First-principles data

When an O atom (bonded to 3 Ga at 1.90 to 1.98 Å) in a-InGaO (In:Ga = 1:1) (defect-free, quenched sample 6) is calculated with LAK on r2SCAN geometries (remark: such values missed their lab check; a learned potential made the glass), the ¹⁷O quadrupolar coupling constant C_Q is 3.61 MHz.

When polar orthorhombic HfO₂ (space group Pca2_1) with 6.25% of the cations replaced by La and 6.25% by Nb (clamped to the polar phase's (001) plane at +2% biaxial strain, in its own lowest orientation, one quasi-random Hf28La2Nb2O64 cell) is calculated with r2SCAN+rVV10 (remark: not checked against measurements), the energy above the polar Pca2_1 film is -11.3 meV per formula unit.